Computed values

| Formula | Symmetry | System | Method | Remark | Result |
|---|---|---|---|---|---|
| hydroxylated α-Al2O3(0001) slab carrying 15.3 bridging OH groups per square nanometer of surface | - | Cl atom (in Cl5Si2; bonded to Si; accepting an H bond from O; Cl-Si 2.19 Å; one of 3 alike) of the adsorbed product of the step O-H* + Si2Cl6 → O-Si(SiCl3)Cl2* + HCl (SiCl3 = trichlorosilyl), surface coverage 0.73 nm⁻² | PBEsol ΔSCF on r²SCAN+rVV10 geometries | not checked against measurements; the product may have lower forms | ΔBE(Cl 2p3/2) vs. Cl bonded to Si in Si2Cl6(g) -3.92 eV |
| *Si2H6 → *SiH3SiH2 + *H on Mo(110) predosed with fluorine to 7.1 atoms nm⁻² | - | A = 1.12 nm² | harmonic transition-state theory on rev-vdW-DF2 | this method missed its lab check on clean surfaces' barriers; the layer rearranges into a higher form than its reference, and a lower one may exist; an adsorbate has partly split; the barrier may be far too high, as the path may not begin at the reactant's lowest pose | log10(k_rev/s⁻¹) at 300 °C, per site at unit coverages 0.5 |
| α-cristobalite SiO2(101) hydroxylated with 4.9 single silanols per nm², with F in place of 2.5 OH per nm² | - | reaction OH(surface) + HF(g) → F(surface) + H2O(g), cell area 1.63 nm² | HSE06//r²SCAN+rVV10 | not checked against measurements | mean reaction energy between zero coverage and this coverage -0.37 eV; mean reaction energy between 1.2 nm⁻² and this coverage -0.37 eV |
| amorphous gallium zinc oxide with an atomic Ga:Zn ratio of 5:1 | - | O atom (bonded to 1 Ga and 2 Zn; to 1 Ga and 3 Zn without the defect; 1.61 Å from the defect) at interstitial H (charge +1; as a hydroxyl; nearest metals Zn at 2.4 Å, Ga at 2.6 Å, Ga at 2.6 Å, Zn at 2.8 Å and Zn at 2.8 Å) | HSE06 on r²SCAN geometries | such values missed their lab check; a learned potential made the glass | electric quadrupole coupling constant C_Q of the O-17 nucleus -3.16 MHz |
| gas-phase dissociation Ru(CO)(CNMe) → Ru(CNMe) + CO | - | CNMe: methyl isocyanide | CCSD(T)//ωB97X-D3(BJ) | not checked against measurements; some of this molecule's thresholds have a large triples correction; a ground state's spin is unsure | BDE at 0 K 2.14 eV |
| outward diffusion of N at the Ru(10-10) surface | - | 1.4 N atoms/nm², from its most stable site up to 2.15 Å deep to that on the surface | rev-vdW-DF2 + harmonic transition-state theory | almost no barrier, so only a formal rate | common logarithm of the first-order rate constant (s⁻¹) at 200 °C 12.8; common logarithm of the first-order rate constant (s⁻¹) at 300 °C 12.8; common logarithm of the first-order rate constant (s⁻¹) at 400 °C 12.8 |
| V_O with added N near the a-Al2O3/a-InGaZn4O7 interface | - | z = 5.2 Å into amorphous Al2O3, with z = 0 at interface 1 | HSE | one site in one model; a nearby site is lower; a lower state of another sort isn't counted; includes a wider rearrangement of the stack; a lower structure may be missing; not checked against measurements | energy gain on capture of a free N atom (positive if bound), Fermi level at the a-InGaZn4O7 valence band maximum 0.71 eV; binding energy with respect to atomic N (positive = exothermic binding) at EF = EV + Eg/2 of amorphous InGaZn4O7 1.94 eV; binding energy of N relative to a free N atom (positive if bound), Fermi level at the CBM of amorphous InGaZn4O7 3.97 eV |
| gaseous MoMeCl4⁻ | - | triplet, anion of: tetrachloro(methyl)molybdenum | ωB97X-D3(BJ) | - | largest ∠Cl–Mo–Cl 176 ° |
| bare ZrN(100) | - | - | r²SCAN+rVV10 | - | E_vac − EF 2.3 eV |
| a parallel bilayer of WS2 on MoS2 in AbA BcB stacking | - | sites lettered from the bottom, anions in capitals, strained to a common lattice | LDA | not checked against measurements | vertical distance between the nearest atomic planes of adjacent layers 2.916 angstrom; electrostatic potential of the top vacuum region relative to the bottom one -40.2 mV; interlayer shear mode of rigid layers 22.6 cm-1; layer-breathing mode (LBM) frequency for rigid layers 33.7 cm-1 |
| amorphous In-Zn oxide (In:Zn = 1:1) | - | O atom (neighbours Zn at 2.06 Å (which has 4 O), Zn at 2.07 Å (5 O), In at 2.07 Å (5 O), In at 2.19 Å (5 O); 2.52 Å from the defect) at an O vacancy (charge +2; the missing O was bonded to 3 In and 1 Zn; nearest metals Zn at 2.1 Å, In at 2.4 Å, In at 2.6 Å, In at 2.7 Å and Zn at 2.8 Å) | HSE06 on r²SCAN geometries | such values missed their lab check; a learned potential made the glass | electric quadrupole coupling constant C_Q of the O-17 nucleus 2.40 MHz; EFG asymmetry parameter η 0.70 |
| TaCpN(CO) adsorbed on N-terminated ε-TaN(10-11) | - | - | RPBE//rev-vdW-DF2 | the same calculation in rev-vdW-DF2 missed its lab check | formation energy referenced to solid Ta and gas-phase CH4, H2O, NH3 and H2 5.68 eV |
| an adatom of Au on free-standing monolayer PdSe2 (pentagonal) | - | - | dielectric-dependent range-separated hybrid r²SCAN | - | stable charge state at midgap Fermi level 0.00 e; most positive stable charge state 1 e; most negative stable charge state -1 e |
| lutetium-doped AlN, rocksalt phase, doping level 41.7% of cation sites | - | zero pressure, one Al28Lu20N48 SQS | r²SCAN+rVV10 | - | Bader charge of Al (average) 2.50 e; Bader charge of Lu (average) 1.95 e; Bader charge of N (average) -2.27 e |
| pair of neutral B and P atoms in vacuum | - | sign convention: + for a positive P end, state: lowest found | scalar-relativistic r²SCAN | - | electric dipole moment μ(r = 0.3 Å) -1.35 D; electric dipole moment μ(r = 0.35 Å) -0.96 D; electric dipole moment μ(r = 0.4 Å) -0.63 D; electric dipole moment μ(r = 0.45 Å) -0.33 D; electric dipole moment μ(r = 0.5 Å) -0.05 D; electric dipole moment μ(r = 0.6 Å) 0.47 D |
| reaction in which HF2⁻, accompanied by NH4⁺, splits the Si–N bond of the silicon nitride model fragment Si(NH2)3-NHSiH3 in an aqueous medium | - | 3 extra explicit H2O, [preassociated etchant] = 1 M, associative mechanism | PBE0-D3(BJ)/SMD//B3LYP-D4 | this method missed its lab check | free energy of the pre-reaction complex with respect to the isolated reactants at 25 °C 1.8 kJ/mol; relative Gibbs energy of TS1 (Si-F formation, 25 °C, separated reactants taken as zero) 20.9 kJ/mol; G(first intermediate, adduct) − G(separated reactants) at 25 °C -36.3 kJ/mol; Gibbs free energy change from the separated reactants to the second intermediate, an adduct, at 25 °C -9.1 kJ/mol; G(TS3, H transfer) − G(isolated reactants) at 25 °C 3.7 kJ/mol; free energy of adduct intermediate IM3 with respect to the isolated reactants at 25 °C 3.9 kJ/mol |
| V_N in a TiN(001)/a-Al2O3/TiN(001) stack | - | 4.2 angstrom beneath interface no. 1 within the electrode, bonding partners 6 Ti, 8.6×10¹³ per square centimetre | HSE | one site in one model; not checked against measurements | E^f at EF of the metal electrode, vs. N2 molecules 2.52 eV |
| Ir(111) (clean surface) | - | surface Ir atom (bonded to 9 Ir, and to Cl of the adsorbate; level with the adsorbate-free surface's top heavy atom; one of 4 alike) beside the adsorbed product of the step TaCl5 → TaCl4* + Cl*, surface coverage 0.98 nm⁻² | PBEsol ΔSCF on r²SCAN+rVV10 geometries | its lab check passed, but had no case like this; the product may have lower forms | Ir 4f7/2 binding energy (referenced to the Fermi level, calibrated to one measured line) 60.46 eV; XPS chemical shift of Ir 4f7/2 from the substrate component -0.35 eV |
| polar orthorhombic ZrO2 (space group 29) with cation-site Ca at 3.12% and compensating O vacancies on 1.56% of the O sublattice | - | -2% biaxial strain relative to the polar phase's (111) plane, lowest-energy orientation for this phase, one Zr31CaO63 SQS cell | HSE06 on r²SCAN+rVV10 geometries | not checked against measurements | top of the occupied states relative to that of the polar orthorhombic Pca2_1 film, anion-aligned 0.00 eV; conduction-band offset relative to the polar Pca21 film (anion-aligned) 0.00 eV |
| zinc-blende GaAs | F-43m | vacancy of Ga, charge 0, spin 3/2, about C3v symmetry, nucleus: As with 4 Ga at 2.45 to 2.47 Å, 4.02 Å from the atom with the most spin, mean of 3 alike | HSE | rough, as it's sensitive to the k-mesh | CQ(⁷⁵As) 17.2 MHz; EFG asymmetry parameter η 0.12 |
| w-aluminum nitride | - | ruthenium incorporated on the aluminum sublattice, net spin moment: 1 μB for charge 0, 2 μB for charge -1 | HISS | the spin is unsure; such barriers missed their lab check, and real ones can be far lower | electron capture barrier Eb (classical, CCD, initial charge state q = 0) 1.31 eV; Marcus activation energy for electron capture by the defect in charge state 0 1.26 eV |
| interstitial O in amorphous In-Ga-Zn oxide (In:Ga:Zn = 1:2:1) | - | at a site where it rests at charge 0 as a peroxide ion, with O bonded to Zn at 2.00 Å, Zn at 2.03 Å, Zn at 2.14 Å, and O bonded to Ga at 2.03 Å | HSE06 (relaxed in HSE06) | a learned potential made the glass; not checked against measurements, and a related check on crystals missed; one site in one model | charge-state transition level (0/-) under the CBM 0.38 eV; charge-state transition level (-/2-) under the CBM 1.76 eV; charge-state transition level (0/2-) referenced to the VBM 1.77 eV; charge-state transition level (0/-) referenced to the VBM 2.46 eV; charge-state transition level (-/2-) referenced to the VBM 1.08 eV |
| W native oxide, modeled as a-WO3 with 4.1 OH/nm² | - | tricarbonyl(trimethylenemethane)ruthenium adsorbed on a full inhibitor layer of (dimethylamino)trimethylsilane (bound by SiMe3(NMe2) + H* → SiC3H9* + C2H7N; 2.7 per nm²), less one molecule per cell,, supercell area of 1.46 nm² | HSE06-D3(BJ)//r²SCAN+rVV10 | not checked against measurements; one patch of a glass that a learned potential made | adsorption energy for molecular (undissociated) adsorption, negative if favourable -0.82 eV |
| atomistic model 2 of SiO2 on the (001) surface of silicon | - | Si atom (bonded to 1 O at 1.65 Å and 3 Si at 2.32 to 2.41 Å; 4.0 Å from the defect's centre; 2.7 Å into the Si from the interface) at a regular Si-Si bond with added H (charge -1; 1.6 Å into the Si from the interface) in a stack | HSE | one small model of the interface | ground-state IAO charge of Si 0.60 e |